At the DFT-r2SCAN level, monoclinic Nb₂Cu₄TlKS₈ (No. 6) (-2% (100) biaxial strain) shows a minimum optical phonon frequency ω_min at the Γ point (imaginary modes negative) of 10.44 cm⁻¹, an ε∞ (isotropic average) of 5.938 and a n∞ (orientational average) of 2.437. At the DFT (LDA) level, trigonal IrLiSe₂ (No. 164) shows a minimum optical phonon frequency ω_min at the Γ point (imaginary modes negative) of 189.0 cm⁻¹. According to DFT-HSE06, trigonal In₂Ir₂YMg (No. 164) has a minimum optical phonon frequency ω_min at the Γ point (imaginary modes negative) of 43.45 cm⁻¹. At the DFT-r2SCAN level, orthorhombic Be₂C₃ (No. 58) shows a minimum optical phonon frequency ω_min at the Γ point (imaginary modes negative) of 268.3 cm⁻¹, an ε∞ (isotropic average) of 6.853 and a n∞ (orientational average) of 2.618.